[HSE06] W2SnMoS8 (P3m1, #156): calculated band gap = 0.51 eV
[HSE06] Cd3BeS3Te (P3m1, #156): calculated band gap = 0.67 eV
[PBEsol] TaRu3Ge2 (P4/mmm, #123), +1.6% axial strain along [001] at fixed cross-section: calculated band gap = 0.00 eV
[r²SCAN+SOC] V2Sn (I4/mmm, #139), ε_biax = +2% in the (100) plane: calculated band gap = 0.00 eV